C₄NTi₄W (space group R3̄m)
functional: TM
remark: doubtful: it includes the strain energy of another functional's geometry
E_form: -0.98 eV atom⁻¹

NbPtAg3Pd (space group C2/m)
functional: HSE06
remark: doubtful: it includes the strain energy of another functional's geometry
E_form: -0.08 eV atom⁻¹

AlCo₂Pb₂ (space group P3̄m1)
functional: HSE06
E_form: 0.39 eV atom⁻¹

Pt₆SnSr₂ (space group C2/m)
functional: HSE06
E_form: -0.74 eV atom⁻¹

Fe₄GaIr₂Sn (space group P4̄m2)
functional: r2SCAN
E_form: -0.14 eV atom⁻¹

CoGdPbSi₂ (space group Ama2)
functional: PBEsol
E_form: -0.41 eV atom⁻¹

MgMoZr₂ (space group P4/mmm)
functional: revTPSS
E_form: -0.01 eV atom⁻¹

Ba₂NiO₆Pt (space group Fm3̄m)
functional: PBEsol
remark: doubtful
E_form: -1.56 eV atom⁻¹